DFT results

Calculations on AlGa4AsP3Sb (space group Cm) with GFN1-xTB (tight binding) yield an excess enthalpy over a mechanical mixture of Cm Ga4AlAs4Sb and Cm Ga4AlP4Sb of -15.14 meV per atom. With PBE+D3(BJ), we obtain for Ga4AlAs2P2Sb (space group Cm) (remark: doubtful: it includes the strain energy of another functional's geometry) an excess enthalpy over a mechanical mixture of Cm Ga4AlAs4Sb and Cm Ga4AlP4Sb of 1.659 meV per atom.